Simulation summary

formula	symmetry	case	theory	remark	work function φ [eV]
Zr₂FeIn	P4/mmm, tetragonal	(110)-oriented surface, 8.9 Å thick film	LDA	-	3.94
Ti₇Rh	Immm, orthorhombic	(100)-oriented surface, 6.1 Å thick film	HISS	-	3.53
NbRh	P2₁/m, monoclinic	(010)-oriented surface, 13.6 Å thick film	HSE03	-	4.49
Au2Ag12In5	C2/m	(110) surface, 13.3 Å film	HSE06	-	4.19
Sc₄Au₃Sn	R-3m, rhombohedral	(10-10)-oriented surface, 4.2 Å thick film	HSE06	-	3.55
Al₂PAs	P-6m2, hexagonal	(11-20)-oriented surface, 5.5 Å thick film	PBEsol	doubtful	5.44
Sc₃RhNi₂Sn₃	P-62m, hexagonal	(10-10)-oriented surface, 12.6 Å thick film	PBEsol	-	3.84
Sr₂CoTcO₆	I4/m, tetragonal	(100)-oriented surface, 10.9 Å thick film	PBEsol	not the ground state	4.56